Simulation summary

In the lab, Li2SO4 (P21/c) shows a formation enthalpy of -1434.4 kJ/mol (298 K). monoclinic lithium sulfate was studied in PBE, where its heat of formation equals -1.94 eV/atom. Within PET-OMat-S (machine-learned potential), orthorhombic Ni2CuSn [Ama2] is found to have a heat of formation of -0.12 eV/atom. Within SevenNet-l3i5 (machine-learned potential), Zn2SeTe [R3m] is found to have a heat of formation of -0.57 eV/atom. Within LDA, tetragonal ordered GaP0.8Sb0.2 [I-4m2] (remark: doubtful: it includes the strain energy of another functional's geometry) is found to have a heat of formation of -0.30 eV/atom. tetragonal ordered Hf0.25Ti0.75 [P4/mmm] was studied in LDA (remark: doubtful: it includes the strain energy of another functional's geometry), where its heat of formation equals 0.12 eV/atom. orthorhombic SrCaVTaO6 [Pmmm] was studied in r2SCAN (remark: doubtful: it includes the strain energy of another functional's geometry), where its heat of formation equals -3.17 eV/atom. Experiment gives ZrTiO4 (Pbcn) a formation enthalpy of -2024.1 kJ/mol (298 K). Within revTPSS, monoclinic ordered Zr0.5Ti0.5O2 [P21] (remark: doubtful: it includes the strain energy of another functional's geometry) is found to have a heat of formation of -3.20 eV/atom. MgPdPt2N3F3 [Pm] was studied in PBEsol (remark: doubtful: it includes the strain energy of another functional's geometry), where its heat of formation equals -0.52 eV/atom. A two-dimensional structure of Pt3TeSSe4 was studied in WC (remark: doubtful: it includes the strain energy of another functional's geometry), where its heat of formation equals -0.33 eV/atom. Hf2TiSe3Te3 [Cm] was studied in PBE+D3(BJ), where its heat of formation equals -1.01 eV/atom. Within PBE, NiAs-type ZrTe [P63/mmc] is found to have a heat of formation of -0.87 eV/atom. A two-dimensional structure of monoclinic ordered Sn0.5Ge0.5S2 [P2/m] (1 ML) was studied in PBE+D3(BJ), where its heat of formation equals -0.35 eV/atom. Within PBEsol, rhombohedral ordered Mg2Si0.5Ge0.5 [R-3m] (remark: doubtful: it includes the strain energy of another functional's geometry) is found to have a heat of formation of -0.21 eV/atom. SiSn [Imm2] was studied in PET-OMat-S (machine-learned potential), where its heat of formation equals 0.16 eV/atom. orthorhombic PdSeS [Pca21] was studied in rev-vdW-DF2, where its heat of formation equals -0.31 eV/atom. Within PBE, monoclinic BaZrAl4Ge4 [P2/m] is found to have a heat of formation of -0.22 eV/atom.